First-principles data

| formula | symmetry | method | remark | magnetization M [Bohr magnetons per atom] |
|---|---|---|---|---|
| TlAgAsTe₂ | P2₁/c | r²SCAN+rVV10 | - | 0.00 |
| Ca₂Ag₇ | Cmcm | r2SCAN meta-GGA | - | 0.00 |
| CsLiCrO₄ | F4̄3m | r²SCAN+rVV10 | - | 0.00 |
| UAu₂Bi₂ | P6₃/mmc | r2SCAN meta-GGA | - | 0.00 |
| YPt3Be2 | P6/mmm | GGA-PBE | - | 0.00 |
| CaMn4Zn4Ge4 | Imm2 | r2SCAN meta-GGA | - | 0.00 |
| Sr2GaTaO6 | Fm-3m | GGA-PBE | - | 0.00 |
| Zr3Be4Te | P-6m2 | r2SCAN meta-GGA | - | 0.00 |
| LiAlH₄ | C222₁ | r2SCAN meta-GGA | - | 0.00 |
| TmMn4Ge | Cmcm | r2SCAN meta-GGA | 4f moments left out; the magnetic order is undecided | 0.00 |
| RbCoMn₃O₈ | R3m | r²SCAN+rVV10 | - | 0.00 |
| FeTa₃O₆ | P6₃/mcm | GGA-PBE | - | 0.00 |